Computed values

With PBEsol, we obtain for MgY$_{3}$C [Pm$\bar{3}$m, no. 221] a DOS within ~0.4 eV of E$_{F}$ of 1.021 states/eV per atom.
Calculations on a substitutional As impurity at the Te site (As$_{\mathrm{Te}}$) (site 2 of 2) in ordered GeSe$_{0.25}$Te$_{0.75}$ [Cm, no. 8] (1 in 9) with PBEsol yield a substitutional energy of 0.39 eV.
With BEEF-vdW, we obtain for Ca6ZnAl [C2/m] a DOS within ~0.4 eV of E$_{F}$ of 0.870 states/eV per atom.
Calculations on a (100)-oriented surface of Zr$_{2}$Rh$_{2}$Au [P4/mbm, no. 127] (3.7 Å film) with r2SCAN yield a calculated VBM–CBM gap of 0.00 eV.
With r2SCAN+D3(BJ)-ATM, we obtain for hexagonal BaTiO$_{3}$ [P6$_{3}$/mmc, no. 194] an enthalpy of formation of -3.45 eV per atom. In the lab, BaTiO3 (P4mm) shows a formation enthalpy of -1659.8 kJ/mol (298 K).
With LDA, we obtain for a (110)-oriented surface of NiAlS$_{2}$ [I$\bar{4}$2d, no. 122] (5.5 Å film) an E$_{vac}$ − E$_{F}$ of 5.39 eV.
Calculations on LaScAgGa [F$\bar{4}$3m, no. 216] with PET-MAD-S 1.6 (machine-learned potential) yield an enthalpy of formation of -0.42 eV per atom.
With LDA, we obtain for Sr$_{2}$HfSnO$_{6}$ [I4/m, no. 87] (remark: doubtful: it includes the strain energy of another functional's geometry) an enthalpy of formation of -3.24 eV per atom.
Calculations on a substitutional Ag impurity at the Cd site (Ag$_{\mathrm{Cd}}$) in BeCdGe$_{2}$P$_{4}$ [I$\bar{4}$, no. 82] (1 in 5) with MACE-MPA-0 (machine-learned potential) yield a substitutional energy of 0.29 eV.
With MACE-MPA-0 (machine-learned potential), we obtain for TaNb$_{2}$VC$_{2}$ [P3m1, no. 156] a lowest ω$_{opt}$(Γ) (< 0 if imaginary) of 62.97 cm⁻¹.
With PET-OMAD-S (machine-learned potential), we obtain for a neutral missing Ti atom (V$_{\mathrm{Ti}}$) in TiTaMo$_{4}$ [Cmmm, no. 65] (36-atom cell, from the pure elements) a formation energy E$_{f}$ of 4.14 eV.
With PET-OMat-S (machine-learned potential), we obtain for a (0001)-oriented surface of ScFe$_{6}$Ge$_{4}$ [R$\bar{3}$m, no. 166] (6.5 Å film) (remark: not the ground state) a surface energy of 1.33 J/m2.